Crystal  Case  Method  Remark  Interaction energy (0.45 Å apart) [eV]  Interaction energy (0.5 Å apart) [eV]  Interaction energy (0.6 Å apart) [eV]  Interaction energy (0.7 Å apart) [eV]  Interaction energy (0.8 Å apart) [eV]  Interaction energy (0.9 Å apart) [eV]
pair of neutral Cl and K atoms in vacuum  most stable electronic state found, E = 0 for the dissociated atoms  scalar-relativistic CCSD(T)  not checked against measurements  1019.9  770.4  473.3  313.4  208.1  135.4